First-principles data

DFT (PBEsol) gives Cu on the Zn site (Cu<sub>Zn</sub>) in Be<sub>3</sub>ZnO<sub>3</sub>Se (Pm) (substituted fraction x = 1/4) an energy of substitution of 0.66 eV.

DFT (r2SCAN) predicts that S on the O site (S<sub>O</sub>) (site 2 of 6) in Ga<sub>3</sub>AlO<sub>6</sub> (Cm) (substituted fraction x = 1/18) (remark: doubtful: it includes the strain energy of another functional's geometry) has an energy of substitution of 4.58 eV.

DFT (PBE) predicts that F on the O site (F<sub>O</sub>) in marcasite lithium superoxide (Pnnm) (substituted fraction x = 1/16) has an energy of substitution of -0.32 eV.

DFT (PBEsol) predicts that Zn on the Ga site (Zn<sub>Ga</sub>) (site 1 of 4) in InGa<sub>2</sub>AlAs<sub>4</sub> (R3m) (substituted fraction x = 1/12) (remark: doubtful: it relaxed to a cell whose proportions differ from the given one's by over 8%) has an energy of substitution of 0.69 eV.

revTPSS gives a substitutional Bi atom (Bi<sub>Te</sub>) in trigonal tellurium (P3<sub>2</sub>21) (substituted fraction x = 1/27) (remark: doubtful: it includes the strain energy of another functional's geometry) an energy of substitution of -0.12 eV.

DFT (PBEsol) gives Sn on the Ga site (Sn<sub>Ga</sub>) (site 1 of 2) in Ga<sub>2</sub>AlP<sub>3</sub> (P3m1) (substituted fraction x = 1/8) an energy of substitution of 1.67 eV.

SevenNet-0 (machine-learned potential) predicts that H on the O site (H<sub>O</sub>) in thorianite (thorium oxide) (substituted fraction x = 1/16) has an energy of substitution of 5.13 eV.

PET-OMAD-S+D3(BJ) (machine-learned potential) gives Te on the I site (Te<sub>I</sub>) (site 1 of 2) in beta-bismuth(I) iodide (C2/m) (substituted fraction x = 1/12) an energy of substitution of 0.96 eV.

DFT (PBEsol) gives Ta substituting for W in WReO6 (P4/mmm) (1 in 4) (remark: doubtful) an energy of substitution of -1.34 eV.

DFT (PBEsol) predicts that Ni on the Co site (Ni<sub>Co</sub>) in CoCuSi<sub>2</sub> (Pmc2<sub>1</sub>) (substituted fraction x = 1/8) has an energy of substitution of 0.27 eV.

PET-OMAD-S (machine-learned potential) predicts that Cu substituting for Mg in MgSnAs2 (R3m) (1 in 7) has an energy of substitution of 1.38 eV.

PET-OMAD-S (machine-learned potential) gives In substituting for Si (site 1 of 3) in SnSiGe2 (Pm) (1 in 6) an energy of substitution of 0.37 eV.

PET-OMAD-S+D3(BJ) (machine-learned potential) predicts that Al on the Y site (Al<sub>Y</sub>) in A-type yttrium(III) oxide (P-3m1) (substituted fraction x = 1/18) has an energy of substitution of 2.26 eV.

DFT (PBEsol) gives As substituting for Se in ZrHfS3Se (P3m1) (1 in 4) (remark: doubtful: it includes the strain energy of another functional's geometry) an energy of substitution of 2.04 eV.

PBE+D3(BJ) gives Fe on the Mo site (Fe<sub>Mo</sub>) in 2H-molybdenum(IV) selenide (substituted fraction x = 1/8) an energy of substitution of 2.26 eV.

vdW-DF-C09 gives N on the O site (N<sub>O</sub>) in YAgO<sub>2</sub> (P6<sub>3</sub>/mmc) (substituted fraction x = 1/16) (remark: doubtful: it includes the strain energy of another functional's geometry) an energy of substitution of 4.82 eV.